First-principles data

| Formula | System | Functional | Remark | Result |
|---|---|---|---|---|
| a 3-layer stack of BN in Ab Ba Ab stacking | sites lettered from the bottom, anions in capitals | LDA | not checked against measurements | spacing between the facing atomic planes of layers 1 and 2 (from the bottom) 3.247 Å; spacing between the facing atomic planes of layers 2 and 3 (from the bottom) 3.247 Å |
| 4-layer stack of H-MoTe2 in AbA BcB CaC AcA stacking | stacking listed bottom to top, anions in uppercase | LDA | not checked against measurements | spacing between the facing atomic planes of layers 1 and 2 (from the bottom) 3.332 Å; spacing between the facing atomic planes of layers 2 and 3 (from the bottom) 3.340 Å; spacing between the facing atomic planes of layers 3 and 4 (from the bottom) 3.282 Å |
| AbA-BcB-CbC-BcB-stacked 4-layer MoSe$_2$ | stacking listed bottom to top, anions in uppercase | optB86b-vdW | not checked against measurements | spacing between the facing atomic planes of layers 1 and 2 (from the bottom) 3.166 Å; spacing between the facing atomic planes of layers 2 and 3 (from the bottom) 3.174 Å; spacing between the facing atomic planes of layers 3 and 4 (from the bottom) 3.173 Å |
| 5-layer stack of WSe2 in AbA BaB CbC BcB CbC stacking | stacking listed bottom to top, anions in uppercase | rev-vdW-DF2 | not checked against measurements | spacing between the facing atomic planes of layers 1 and 2 (from the bottom) 3.177 Å; spacing between the facing atomic planes of layers 2 and 3 (from the bottom) 3.187 Å; spacing between the facing atomic planes of layers 3 and 4 (from the bottom) 3.179 Å; spacing between the facing atomic planes of layers 4 and 5 (from the bottom) 3.178 Å |
| 5L-MoS$_2$ (AbA BcB CaC AbA BcB) | stacking listed bottom to top, anions in uppercase | rev-vdW-DF2 | not checked against measurements | spacing between the facing atomic planes of layers 1 and 2 (from the bottom) 3.019 Å; spacing between the facing atomic planes of layers 2 and 3 (from the bottom) 3.018 Å; spacing between the facing atomic planes of layers 3 and 4 (from the bottom) 3.018 Å; spacing between the facing atomic planes of layers 4 and 5 (from the bottom) 3.019 Å |
| 4-layer stack of InSe in AbbA BccB CaaC AccA stacking | stacking listed bottom to top, anions in uppercase | optB86b-vdW | not checked against measurements | spacing between the facing atomic planes of layers 1 and 2 (from the bottom) 3.009 Å; spacing between the facing atomic planes of layers 2 and 3 (from the bottom) 3.004 Å; spacing between the facing atomic planes of layers 3 and 4 (from the bottom) 3.075 Å |
| stack of α-In2Se3 (fourfold side up), α-In2Se3 (fourfold side down) and α-In2Se3 (fourfold side down) (bottom to top) in AcBbA BaAcB AbBcA stacking | stacking listed bottom to top, anions in uppercase | r2SCAN+rVV10 | not checked against measurements; rough, as the gap is nearly or fully closed | spacing between the facing atomic planes of layers 1 and 2 (from the bottom) 3.166 Å; spacing between the facing atomic planes of layers 2 and 3 (from the bottom) 3.104 Å |
| van der Waals stack of 4 WS$_2$ monolayers in the sequence AbA–BaB–AbA–BaB | stacking listed bottom to top, anions in uppercase | LDA | not checked against measurements | spacing between the facing atomic planes of layers 1 and 2 (from the bottom) 2.950 Å; spacing between the facing atomic planes of layers 2 and 3 (from the bottom) 2.954 Å; spacing between the facing atomic planes of layers 3 and 4 (from the bottom) 2.950 Å |
| 4-layer stack of WSi2N4 in AbBcBbA BcCaCcB AbBcBbA BcCaCcB stacking | stacking listed bottom to top, anions in uppercase | r2SCAN+rVV10 | - | spacing between the facing atomic planes of layers 1 and 2 (from the bottom) 2.996 Å; spacing between the facing atomic planes of layers 2 and 3 (from the bottom) 2.992 Å; spacing between the facing atomic planes of layers 3 and 4 (from the bottom) 2.996 Å |
| MoSe$_2$/WSe$_2$/WSe$_2$ trilayer with AbA CaC AbA stacking (bottom to top) | stacking order: bottom → top, anions: uppercase, in-plane lattices: strained to match | LDA | not checked against measurements | spacing between the facing atomic planes of layers 1 and 2 (from the bottom) 3.058 Å; spacing between the facing atomic planes of layers 2 and 3 (from the bottom) 3.086 Å |
| a stack of MoS2, MoS2 and WS2 (bottom to top) in AbA BcB CbC stacking | sites lettered from the bottom, anions in capitals, strained to a common lattice | optB86b-vdW | not checked against measurements | spacing between the facing atomic planes of layers 1 and 2 (from the bottom) 3.036 Å; spacing between the facing atomic planes of layers 2 and 3 (from the bottom) 3.067 Å |
| stack of α-In2Se3-type Ga2Se3 (fourfold side down), α-In2Se3-type Ga2Se3 (fourfold side down) and α-In2Se3-type Ga2Se3 (fourfold side up) (bottom to top) in AbBcA BaAcB AcBbA stacking | stacking listed bottom to top, anions in uppercase | LDA | not checked against measurements; rough, as the gap is nearly or fully closed | spacing between the facing atomic planes of layers 1 and 2 (from the bottom) 3.047 Å; spacing between the facing atomic planes of layers 2 and 3 (from the bottom) 2.900 Å |